With LAK, we obtain for Nb₂Be₁₇ in R3̄m, no. 166 (relaxed using the r2SCAN functional) a mean Fermi velocity of 6.23 ×10⁵ m/s. Calculations on the reaction O-HfCl3* + H2O2 → O-HfCl2(OOH)* + HCl (co-reactant's ligand exchange; following O-H* + HfCl4 → O-HfCl3* + HCl; the grafted Hf is bonded to one O and one OH of the surface) on OH-terminated α-cristobalite SiO₂(101), 4.9 single SiOH/nm² (in-plane supercell area 1.63 nm²) with transition-state theory on rev-vdW-DF2//r2SCAN+rVV10 (remark: r2SCAN+rVV10 missed its lab check on barriers; the products lie above the transition state) yield a log10 of the rate constant of crossing the barrier in s⁻¹ (from the adsorbed state, 300 °C) of 5.6 and a log10 of the rate constant of crossing the barrier in s⁻¹ (from the adsorbed state, 400 °C) of 6.5. Calculations on a single Nb_Si defect 2.5 Å beneath the Si-terminated t-MoSi₂(112) surface with RPBE on rescaled rev-vdW-DF2 geometries (remark: the same calculation in rev-vdW-DF2 missed its lab check on pure metals) yield a substitution energy (Nb taken from solid Nb, Si returned to solid Si) of 1.28 eV and a segregation energy (from the like site 4.4 Å deep, negative if this site is favored) of -0.26 eV. Calculations on interstitial F in monoclinic HfO2 in P21/c (net spin 2 μB at charge +1 and 1 μB at charge 0, in a metastable form at charge 0) with HSE06 + one-dimensional multiphonon theory (remark: the same atoms are lower as another defect; the host also self-traps holes; from an extrapolated curve; near or past the s-wave limit, so it only shows fast capture; such values missed their lab check badly, and real capture can be far faster) yield a direct multiphonon capture cross-section at 300 K (hole capture at charge 0) of 8.9e-16 cm², a direct multiphonon capture cross-section at 150 K (hole capture at charge 0) of 2.2e-16 cm², a direct multiphonon capture cross-section at 450 K (hole capture at charge 0) of 1.7e-15 cm², a direct multiphonon capture coefficient at 300 K (hole capture at charge 0) of 5.9e-09 cm³/s and an activation energy of the capture cross-section near 300 K (hole capture at charge 0) of 0.05 eV. With transition-state theory on HSE06-D3(BJ)//r2SCAN+rVV10, we obtain for tricarbonyl(1,3-cyclohexadiene)ruthenium adsorbed on a full inhibitor layer of butanal (bound by butanal → C4H8O*; 0.9 per nm²) on amorphous Si3N4 with 4.3 NH2 and 4.3 NH per nm² (1.16 nm² cell) (remark: not checked against measurements; one patch of a glass that a learned potential made; the slab has a lower form; with estimated vibrations) a Arrhenius activation energy of molecular desorption (250 °C) of 0.79 eV, a log10 of the rate constant of molecular desorption in s⁻¹ (150 °C) of 8.6, a log10 of the rate constant of molecular desorption in s⁻¹ (250 °C) of 10.5 and a log10 of the rate constant of molecular desorption in s⁻¹ (350 °C) of 11.7. With r2SCAN ΔSCF on r2SCAN+rVV10 geometries, we obtain for a surface O atom (bonded to H, Ga and In; 0.1 Å below the adsorbate-free surface's top heavy atom) beside reacted HF (split into F (on In and Zn) and H (on O)) on clean amorphous InGaZnO₄ surface (at a coverage of 0.86/nm²) (remark: its lab check passed, but had no case like this; one small patch, and a learned potential made the glass; other products may be lower) a core-level O 1s binding energy (from the vacuum level of the adsorbate-free surface, calibrated to one measured line) of 538.76 eV, a core-level O 1s binding-energy shift (relative to the substrate's own line) of 2.72 eV, an initial-state part of the O 1s shift (relative to the substrate's own line) of 1.45 eV and a final-state (screening) part of the O 1s shift (relative to the substrate's own line) of 1.27 eV. With harmonic transition-state theory on r2SCAN+rVV10//rev-vdW-DF2, we obtain for the reaction Rh(acac)3* + H* → Rh(acac)2* + Hacac* on Rh(111) (Hacac: acetylacetone (enol), acac: acetylacetonate) (remark: the same calculation in rev-vdW-DF2 missed its lab check on barriers; the energy of spin polarization is rev-vdW-DF2's; only an estimate, as no saddle converged; the slab's lower magnetic state isn't used) a log10 of the forward rate constant in s⁻¹ (200 °C, per site at unit coverages) of -2.2, a log10 of the forward rate constant in s⁻¹ (300 °C, per site at unit coverages) of 0.7, a log10 of the forward rate constant in s⁻¹ (400 °C, per site at unit coverages) of 2.7 and a log10 of the backward rate constant in s⁻¹ (300 °C, per site at unit coverages) of -9.7. Calculations on magnesium substituting for boron (Mg_B) in c-boron nitride (q = -1, defect density 1×10²⁰ cm⁻³, without phonon-carrier scattering) with r2SCAN + T-matrix and Boltzmann transport (remark: this method missed its lab check on dopants that give free carriers; the defect's scattering is probably a little low) yield a reduction of the lattice thermal conductivity at 300 K of 53 % and an added thermal resistivity at 300 K of 1.4 m K/kW. With scalar-relativistic PBE0, we obtain for an isolated pair of neutral Ne atoms (lowest electronic state found, relative to the separate atoms) (remark: the same calculation in r2SCAN missed its lab check on noble gases' repulsion below 80 eV) an interaction energy (0.8 Å apart) of 65.69 eV, an interaction energy (0.9 Å apart) of 49.89 eV, an interaction energy (1 Å apart) of 35.61 eV, an interaction energy (1.1 Å apart) of 23.58 eV, an interaction energy (1.2 Å apart) of 15.00 eV and an interaction energy (1.3 Å apart) of 9.467 eV. With scalar-relativistic r2SCAN, we obtain for the Rb + In system (two neutral atoms in free space) (collision treated classically, repulsive wall only, lowest state found, as a function of relative translational energy) (remark: not checked against measurements) a momentum-transfer cross section (at 100 eV) of 5.19 Å², a momentum-transfer cross section (at 300 eV) of 3.20 Å², a momentum-transfer cross section (at 1000 eV) of 1.79 Å² and a momentum-transfer cross section (at 3000 eV) of 0.937 Å². Calculations on HF-mediated Si–Ge bond scission in the SiGe model cluster SiH₂(OH)-Ge(SiH₃)₃ in water (microsolvated by 3 extra waters, 1 mol/L etchant, associative route) with B3LYP-D4/C-PCM (remark: this method missed its lab check; ωB97M-V's barriers for Ge and SiGe are far above those from measured etch rates) yield a Gibbs energy rise at 25 °C (between the two points that set ωB97M-V's barrier) of 66.8 kJ/mol. Calculations on the reaction P2* → 2 P* on Ni-terminated δ-Ni2Si(100) (axes b < a < c) with harmonic transition-state theory on optB88-vdW//rev-vdW-DF2 (remark: the same calculation in rev-vdW-DF2 missed its lab check on barriers; the saddle has no imaginary mode on a rigid slab; the barrier may be too low, as DFT didn't follow the whole path) yield a log10 of the forward rate constant in s⁻¹ (200 °C) of 9.9, a log10 of the forward rate constant in s⁻¹ (300 °C) of 10.4 and a log10 of the forward rate constant in s⁻¹ (400 °C) of 10.8.